[LDA] Zr3CN2 (C2/m), C2/m order with 44% unlike pairs: density of states within about 0.4 eV of the Fermi level = 0.287 states/eV per atom
[r2SCAN+rVV10] Fe2W Laves phase: density of states within about 0.4 eV of the Fermi level = 0.934 states/eV per atom, largest spin moment on one atom = 2.410 μB
[PBEsol] InVSe4 (P21/c), +1% uniaxial strain along [010], other dimensions held: density of states within about 0.4 eV of the Fermi level = 0.535 states/eV per atom, spin polarisation near the Fermi level = 14.31 %, largest spin moment on one atom = 1.486 μB, energy relative to the unstrained cell = 0.854 meV/atom, uniaxial stress, positive in tension = 1.342 GPa
[PBEsol] Al8C3N4 (R-3m): density of states within about 0.4 eV of the Fermi level = 0.093 states/eV per atom